First-principles data

formula & space group & theory & magnetic moment [μB/atom] \\
\hline
Ca3La2Ta2N6 & I4/mmm & r2SCAN & 0.00 \\
KLuO$_{7}$Ta$_{2}$ & I$\bar{4}$m2 & r2SCAN & 0.00 \\
CeHf$_{3}$N$_{4}$ & I4/mmm & r2SCAN & 0.00 \\
Cl$_{3}$F$_{3}$Mn$_{2}$Na$_{2}$ & R32 & r2SCAN+U & 0.00 \\
BrNO$_{3}$ & Cmc2$_{1}$ & vdW-DF2 & 0.00 \\
I$_{6}$VY & R$\bar{3}$ & r2SCAN+rVV10 & 0.25 \\
NbHS2 & P63/mmc & PBE & 0.00 \\
Br$_{4}$CoCuSe$_{2}$ & Cc & r2SCAN+rVV10 & 0.00 \\
NaMgF3 & P4/mbm & r2SCAN & 0.00 \\
Cu$_{2}$Ga$_{2}$La & I4/mmm & r2SCAN & 0.00 \\
MoH2S2 & P-6m2 & r2SCAN+rVV10 & 0.00 \\
CrI$_{6}$MnTl & P$\bar{3}$1c & r2SCAN+U+rVV10 & 0.89 \\
Cs$_{4}$Te$_{4}$Ti & P4$_{2}$/nmc & PBE & 0.00 \\
Mg2HfBr6 & P3m1 & r2SCAN+rVV10 & 0.00 \\
PbPd$_{2}$Sc & Fm$\bar{3}$m & r2SCAN & 0.00 \\
Au$_{2}$Bi$_{7}$U & P$\bar{3}$m1 & r2SCAN & 0.00 \\
Na$_{2}$O$_{7}$Si$_{2}$Zr & P$\bar{1}$ & HSE06 & 0.00 \\
C$_{2}$K$_{2}$MgO$_{6}$ & R$\bar{3}$m & r2SCAN & 0.00 \\
GdI$_{2}$O$_{4}$Tc & I$\bar{4}$m2 & r2SCAN+rVV10 & 0.00 \\
FeH$_{7}$MnNa & Imm2 & PBE & 0.50 \\
Cs3GdSe3 & P63/m & r2SCAN+rVV10 & 1.00 \\
Al$_{8}$Ba$_{3}$ & Immm & PBE & 0.00 \\
AuHgIS & P2$_{1}$/m & r2SCAN+D4 & 0.00 \\
Sr(OH)2·2H2O & Cm & r2SCAN & 0.00 \\
F$_{6}$Li$_{2}$RbY & P2$_{1}$/m & r2SCAN & 0.00 \\
PS$_{4}$Tl$_{3}$ & Cmcm & r2SCAN & 0.00 \\
KP$_{2}$Pt$_{2}$Sr & P$\bar{6}$m2 & r2SCAN & 0.00 \\
RhSb$_{3}$ & Im$\bar{3}$ & r2SCAN+rVV10 & 0.00 \\
CsLiCd2S3 & P2221 & r2SCAN & 0.00 \\
beta-F$_{2}$Sn & - & vdW-DF-cx & 0.00 \\
HgNa$_{4}$Sb$_{2}$ & R$\bar{3}$m & r2SCAN+rVV10 & 0.00 \\
HKO$_{4}$S & P2$_{1}$2$_{1}$2$_{1}$ & r2SCAN+rVV10 & 0.00 \\